First-principles data

Crystal, Symmetry, System, observed, Theory, Bulk elastic modulus [GPa]
TaNbC, P3m1, -, -, PET-OMat-S (machine-learned potential), 220
SrAlGeH, P3m1, -, -, PET-OMAD-S (machine-learned potential), 50
rock-salt RbBr, Fm-3m, -, bulk modulus 13.2 GPa (ultrasonic), PET-OMAD-S (machine-learned potential), 12
AlBN2, P3m1, -2.4% biaxial strain in the (10-10) plane, -, PBEsol, 268
ordered Mg0.5Zn0.5O, P4/mmm, -, -, PBEsol, 174
ZrScNi4Si4, Cmmm, -, -, PBEsol, 172
Ge3C, P-4m2, -, -, PBEsol, 102
HfTi2N3, I4/mmm, -, -, r2SCAN, 278